Calculated properties

| crystal | symmetry | system | functional | remark | result |
|---|---|---|---|---|---|
| tetragonal MgScAuPt | #99 | - | WC+SOC | - | near-Fermi-level density of states (DOS, window half-width ≈ 0.2 eV) 0.449 states/eV per atom; average vF 6.588 10⁵ m/s |
| orthorhombic Hf3Zr | #25 | fixed Sc3Zr cell | HISS+SOC | - | calculated bandgap 0.0 eV |
| Cr3Si-type V3Pt | - | - | DFT (r2SCAN) | without LO-TO splitting | highest Γ-point phonon frequency 273 cm⁻¹ |
| triclinic Ca2V2O7 | #2 | under biaxial strain of +2% in the (001) plane | r2SCAN+D3(BJ)-ATM | - | mean electronic dielectric constant ε∞ 3.728; polarization-averaged long-wavelength refractive index 1.931 |